Calculated properties

Within GW (G₀W₀@r2SCAN), In4AlAs4Sb (R3m) (remark: doubtful: the result may have an error that comes from the set-up or the analysis) is found to have a computed band gap of 0.52 eV.

Within LDA, HfPbO₄ (Pmmm) is found to have a computed band gap of 0.34 eV.